Calculated properties

Within r²SCAN+rVV10, tetragonal PtGe7Te16 (I-4) is found to have an average volume per atom of 31.8 Å³ per atom.